Calculated properties

[a dielectric-dependent hybrid + spin-orbit coupling] β-(In₀.₁₂₅Ga₀.₈₇₅)₂O₃/β-AlIn₀.₅Ga₀.₅O₃ heterostructure on β-Ga₂O₃(2̄01) (remark: this method failed a lab check: barrier for holes): E_v(β-(In0.125Ga0.875)2O3) - E_v(β-AlIn0.5Ga0.5O3) = -0.072 eV